DFT results

Compound  System  Theory  Remark  ΔE_rem (minimum over sites found, any ligands supplied by the surface) [eV]
silicon (110), monolayer hydrogen-terminated (one H per top Si atom), after 7.2 H per nm² are replaced by fluorine  removal of one surface atom as SiF(g), 1.25 nm² cell  rev-vdW-DF2//r²SCAN+rVV10  not checked against measurements; an upper bound  4.99